{"compound": "Cu2HgCl2Br2", "space_group": "C2, #5", "method": "PET-OMAD-S+D3(BJ) (machine-learned potential)", "bulk modulus [GPa]": 25}
{"compound": "HfSeH2", "space_group": "R3m, #160", "method": "PET-OMAD-S (machine-learned potential)", "bulk modulus [GPa]": 124}
{"compound": "GaAsO4", "space_group": "C222_1, #20", "method": "DFT (r2SCAN)", "bulk modulus [GPa]": 19}
{"compound": "NaAgS", "space_group": "P4/nmm, #129", "method": "DFT (PBEsol)", "bulk modulus [GPa]": 49}